(110) cubic Ir2ZnAl surface (space group No. 225), t_film = 10.6 Å
functional: DFT (PBEsol)
workfunction: 5.11 eV